First-principles data

DFT-r2SCAN run on In5GaNAs5 (space group Cm) finished: mean atomic volume = 25.0 Å3/atom